First-principles data

tetragonal SrRuGa (space group P4/nmm) by MACE-MPA-0 (machine-learned potential) -> formation enthalpy -0.30 eV/atom
rhombohedral KBiSeTe (space group R3m), (11-20) slab, 6.6 Å slab by DFT-r2SCAN -> specific surface energy 0.44 J/m²
tetragonal K4InBr5 (space group I4/m) by DFT-r2SCAN -> average electron effective mass 0.52 m₀
monoclinic YClBr2 (space group C2/m), sheet, 5 monolayers by DFT (LDA) -> ionization potential 7.68 eV
Hf2NbTe6, neutral vacancy on the Te sublattice (next to 1 Hf and 2 Nb) in a sheet, 27-atom simulation cell by r2SCAN+D3(BJ)-ATM (remark: doubtful: the result may have an error that comes from the set-up or the analysis) -> work function φ 4.73 eV
triclinic Zr2Pd3Te10 (space group P-1), neutral vacancy on the Te sublattice (site 1 of 5), 30-atom simulation cell by rev-vdW-DF2 (remark: doubtful: the average over energy may be far from the value at the Fermi level itself, and can even change the other way) -> average DOS within approximately ±0.4 eV of the Fermi level 0.486 states/eV per atom
orthorhombic ordered Sc0.4Ga0.2Al0.4N (space group Imm2), neutral vacancy on the Ga sublattice, relative to the pure elements, supercell of 50 atoms by DFT (LDA) (remark: doubtful: it includes the strain energy of another functional's geometry) -> formation enthalpy 7.57 eV
tetragonal Ta2MoCo9 (space group P4/mmm) by DFT-HSE06 -> average DOS within approximately ±0.4 eV of the Fermi level 0.482 states/eV per atom
hexagonal La6GaSn2 (space group P-62m), (10-10) slab, 14.1 Å slab by DFT-r2SCAN -> mean NN distance 3.202 Å, slab thickness between the outermost nuclei 12.36 Å, smallest interatomic separation 3.096 Å
rhombohedral RuPt2Al4 (space group R-3m), (0001) slab, 13.7 Å slab by MS-PBEl (remark: doubtful: it includes the strain energy of another functional's geometry) -> specific surface energy 1.62 J/m²
tetragonal ZrNb3C2N2 (space group P4/mmm), (110) slab, 8.9 Å slab by PET-OMat-S (machine-learned potential) -> specific surface energy 1.05 J/m²
monoclinic CaYAgS3 (space group C2/m), P dopant on a S site (next to 4 Ag and 2 Y), 1/18 substitution by DFT-r2SCAN -> unit-cell edge length a 17.31 Å, unit-cell edge length b 3.869 Å, cell length c 8.111 Å, average of the 6 shortest interatomic distances from the doping site 2.586 Å, ΔV_atom/V_atom -0.455 %